DFT results

optB88-vdW run on monoclinic Pt₃TeSe₅ in #8, neutral Pt monovacancy (next to 6 Se), 27 atoms/cell finished: average DOS within approximately ±0.4 eV of the Fermi level = 0.310 states/eV per atom
r²SCAN run on (112̄0)-oriented hexagonal Ba₂Li₂CS surface in #187, 6.2 Å thin film finished: E_vac − E_VBM = 2.38 eV